r2SCAN+U predicts that BaFeSe2O8 (No. 2) has an average on-site harmonic force constant for barium of 65 N/m, an average on-site harmonic force constant for iron of 148 N/m, an average on-site harmonic force constant for selenium of 931 N/m and an average on-site harmonic force constant for oxygen of 253 N/m. r²SCAN predicts that FeCa3N3 (No. 176) has an average on-site harmonic force constant for calcium of 108 N/m, an average on-site harmonic force constant for iron of 438 N/m and an average on-site harmonic force constant for nitrogen of 157 N/m. r²SCAN gives ThCu2K2S4 (No. 12) an average on-site harmonic force constant for potassium of 31 N/m, an average on-site harmonic force constant for copper of 47 N/m, an average on-site harmonic force constant for thorium of 198 N/m and an average on-site harmonic force constant for sulfur of 101 N/m. r²SCAN gives RbVO8I2 (No. 2) an average on-site harmonic force constant for rubidium of 28 N/m, an average on-site harmonic force constant for vanadium of 680 N/m, an average on-site harmonic force constant for iodine of 583 N/m and an average on-site harmonic force constant for oxygen of 232 N/m. r²SCAN gives CaSrBaSeO6 (No. 216) an average on-site harmonic force constant for barium of 127 N/m, an average on-site harmonic force constant for strontium of 65 N/m, an average on-site harmonic force constant for calcium of 188 N/m, an average on-site harmonic force constant for selenium of 650 N/m and an average on-site harmonic force constant for oxygen of 200 N/m. r²SCAN gives Cr11K3S18 (No. 12) an average on-site harmonic force constant for potassium of 25 N/m, an average on-site harmonic force constant for chromium of 185 N/m and an average on-site harmonic force constant for sulfur of 144 N/m. r2SCAN+rVV10 predicts that HgYCsSe3 (No. 63) has an average on-site harmonic force constant for cesium of 27 N/m, an average on-site harmonic force constant for yttrium of 99 N/m, an average on-site harmonic force constant for mercury of 87 N/m and an average on-site harmonic force constant for selenium of 91 N/m. r2SCAN+rVV10 predicts that WV3Se8 (No. 8) has an average on-site harmonic force constant for vanadium of 219 N/m, an average on-site harmonic force constant for tungsten of 302 N/m and an average on-site harmonic force constant for selenium of 155 N/m.